La3SnO (C2/m); r2SCAN+rVV10; 5p orbital population per Sn atom (occupied states): 3.0; normalized first moment of the occupied Sn 5p projected density of states about E_F: -1.68 eV; 2p orbital population per O atom (occupied states): 4.7; normalized first moment of the occupied O 2p projected density of states about E_F: -5.33 eV